We ran r2SCAN+rVV10 on Yb3SnO (space group Pm-3m) and found that its formation energy is -1.84 eV/atom.